Simulation summary

r2SCAN ΔSCF on HSE06 geometries run on HfO2 (monoclinic, (001) orientation) on SiO2 (amorphous), O atom (bonded to 2 Hf at 1.92 to 1.97 Å with an angle of 109°; 3.2 Å from the defect's centre; 0.3 Å into the monoclinic HfO2 from the interface) at an O vacancy (charge -2; 3.5 Å into the monoclinic HfO2 from the interface) in a stack (remark: atoms' shifts narrowly missed their lab check; one small model of the interface) finished: core-level O 1s binding-energy shift (relative to the mean line inside the monoclinic HfO2 without the defect) = -1.74 eV
PBEsol ΔSCF on r2SCAN+rVV10 geometries run on clean p(2×2)-reconstructed Si0.5Ge0.5(100) surface with asymmetric dimers, O atom (in C4H10AlO; bonded to C and Al, and to Si of the surface) of reacted AlMe2(OiPr) (split into C4H10AlO (on Ge and Si) and CH3 (on Si)), adsorbed at a surface density of 0.82 × 10¹⁴ per cm² (remark: not checked against measurements; one random arrangement of the alloy; other products may be lower) finished: core-level O 1s binding-energy shift (relative to O bonded to C and Al in gaseous AlMe2(OiPr)) = 1.10 eV
LAK ΔSCF on r2SCAN geometries run on amorphous oxide with a metal composition of In:Ga:Zn = 2:1:3, O atom (neighbours Zn at 1.83 Å (which has 4 O), Zn at 1.87 Å (4 O), In at 2.08 Å (5 O)), melt-quench model no. 7, without defects (remark: not checked against measurements; a learned potential made the glass) finished: core-level O 1s binding-energy shift (relative to its element's mean in the defect-free film) = -0.65 eV
RPBE ΔSCF on r2SCAN+rVV10 geometries run on bare Cu(111), O atom (in H3OSi; bonded to H and Si) of reacted SiH3(OH) (split into H3OSi (on Cu) and H (on Cu)), coverage 1.14 per nm² (remark: not checked against measurements; other products may be lower) finished: core-level O 1s binding-energy shift (relative to O bonded to H and Si in gaseous SiH3(OH), after adding the adsorbate-free surface's work function) = -2.91 eV
r2SCAN ΔSCF run on non-crystalline In-Zn oxide of metal composition In:Zn = 1:3, O atom (neighbours Zn at 1.89 Å (which has 3 O), Zn at 2.06 Å (4 O), Zn at 2.06 Å (4 O), In at 2.25 Å (5 O); 1.57 Å from the defect) at an O vacancy (charge +2; the missing O was bonded to 1 In and 3 Zn; nearest metals Zn at 2.1 Å, Zn at 2.1 Å, In at 2.5 Å, Zn at 2.8 Å and In at 3.3 Å) (remark: not checked against measurements; a learned potential made the glass; without the cell's charged background, about 0.2 eV higher per unit of positive charge) finished: core-level O 1s binding-energy shift (relative to its element's mean in the defect-free film) = 1.16 eV
HSE06 ΔSCF on r2SCAN+rVV10 geometries run on hydroxylated (-111) face of monoclinic-phase HfO2 bearing 2.3 terminal and 2.3 bridging OH groups per square nanometer, O atom (in C8H20N2OTa; bonded to H and Ta, and to Hf of the surface) of the adsorbed product of the step O-Ta(NtBu)(NEt2)2* + H2O → O-Ta(NtBu)(NEt2)(OH)* + HNEt2 (earlier: Ta(NtBu)(NEt2)3 binds at O-H and loses NEt2 as HNEt2), adsorbed at a surface density of 0.76 × 10¹⁴ per cm² (remark: not checked against measurements; the product may have lower forms) finished: core-level O 1s binding-energy shift (relative to O bonded to 2 H in gaseous H2O) = -2.70 eV
HSE06 ΔSCF run on amorphous InGa3Zn2O8 capped with amorphous HfO2, O atom (bonded to 1 H at 0.97 Å, 1 Ga at 1.91 Å and 1 Zn at 1.92 Å; bonded to the added H; 1.5 Å into the amorphous InGa3Zn2O8 from the interface) at Al on Ga's site with added H (charge +1; 1.4 Å into the amorphous InGa3Zn2O8 from the interface) in a stack (remark: atoms' shifts narrowly missed their lab check; one small model of the interface) finished: core-level O 1s binding-energy shift (relative to the same atom without the defect) = 2.22 eV
LAK ΔSCF on r2SCAN geometries run on non-crystalline Ga-Zn oxide of metal composition Ga:Zn = 1:2, O atom (neighbours Ga at 1.93 Å (which has 4 O), Zn at 1.95 Å (4 O), Zn at 2.00 Å (4 O), Zn at 2.11 Å (5 O); 1.43 Å from the defect) at an O vacancy (charge +2; the missing O was bonded to 1 Ga and 3 Zn; nearest metals Ga at 1.8 Å, Zn at 2.2 Å, Zn at 2.3 Å, Zn at 2.3 Å and Zn at 3.1 Å) (remark: not checked against measurements; a learned potential made the glass; without the cell's charged background, about 0.2 eV higher per unit of positive charge) finished: core-level O 1s binding-energy shift (relative to its element's mean in the defect-free film) = 0.59 eV